SevenNet-0 (machine-learned potential) run on ordered Mg0.5Zn0.5GeO3 (space group Cm) finished: bulk modulus = 111 GPa
PET-OMAD-S (machine-learned potential) run on SnGe2CSi8 (space group C2) finished: bulk modulus = 90 GPa
PET-OMAD-S (machine-learned potential) run on Au2CuSc3Si3 (space group Amm2) finished: bulk modulus = 120 GPa
GFN1-xTB (tight binding) run on Si3GeC4 (space group Pm-3m) finished: bulk modulus = 215 GPa